Calculated properties

Within r2SCAN, ordered AgGa0.5Al0.5O2 (Pc) is found to have a conduction-band effective mass of 0.32 m0.
Within PBEsol, ordered Zr0.5Hf0.5O2 (P4/mmm) (lattice fixed to that of ZrTiO4) is found to have a conduction-band effective mass of 0.78 m0.
Within rigid-ion Morse (force field), TiSiO4 (P2) is found to have an atomic volume of 16.3 Å3/atom.
ordered Ge0.1Si0.9 (R3m) was studied in r²SCAN+rVV10 (remark: doubtful: it includes the strain energy of another functional's geometry), where its enthalpy of formation equals 0.01 eV/atom.
Within PBEsol, MnNiPdPt (Pmmm) (+1.8% shear, axes [001] and [100]) is found to have a mean density of states in a window of roughly ±0.2 eV centred on E_F of 0.955 states/eV per atom, a mean magnitude of the group velocity on the Fermi surface of 3.159 10⁵ m/s, a spin polarisation near the Fermi level of 7.86 %, a largest on-site spin moment of 3.492 μ_B, a strain energy of 1.618 meV atom⁻¹ and a σ_shear of 2.165 GPa.
GaIn2N3 (P3m1) was studied in r2SCAN, where its isotropic shear modulus μ (Hill approximation) equals 64.04 GPa, its modulus of elasticity (Hill average) equals 168.5 GPa, its C11 equals 251.3 GPa, its C12 equals 103.0 GPa and its C13 equals 89.05 GPa.
Fe3Ni8Si5 (Pm-3m) was studied in PBE, where its magnetic moment per atom equals 0.54 Bohr magnetons per atom.
cubic Na2O4W (under uniaxial strain of -4.5% in the [111] direction) was studied in CHGNet 0.3.0 (machine-learned potential), where its strain energy equals 4.224 meV atom⁻¹ and its σ_uniaxial (tensile > 0) equals -2.048 GPa.
Within RPBE, YSi2VO8 (I-4m2) is found to have an atomic volume of 11.2 Å3/atom.
Al4GaN6Y (Cm) was studied in PBEsol, where its conduction-band effective mass equals 0.27 m0.
A two-dimensional (2D) nanosheet of CoCrI2S2 was studied in PBEsol, where its magnetic moment per atom equals 0.49 Bohr magnetons per atom.
RuRhCo2 (P3m1) (+0.75% biaxial strain in the (0001) plane) was studied in PBEsol, where its atomic volume equals 12.2 Å3/atom.
Within PBE, CoOPtSe (R3m) (-2.4% isotropic strain within the (10-10) plane) is found to have a length of lattice vector c of 19.52 angstrom, a density of 10.37 g/cm3, a ⟨d_NN⟩ of 2.051 angstrom, a distance from oxygen to the closest atom in its first coordination shell of 1.972 angstrom, a distance from O to its farthest first-shell neighbor of 2.059 angstrom and an out-of-plane strain normal to (10-10) of 3.166 %.
Within LDA, I3PbTl (Cmcm) (+4.5% shear, axes [001] and [100]) is found to have a conduction-band effective mass of 0.35 m0.
Cu2MgSe2 (P-4m2) was studied in PBEsol, where its atomic volume equals 19.2 Å3/atom.
CrHf2N4Ti (P2/m) (-1.5% isotropic strain within the (100) plane) was studied in PBEsol, where its magnetic moment per atom equals 0.14 Bohr magnetons per atom.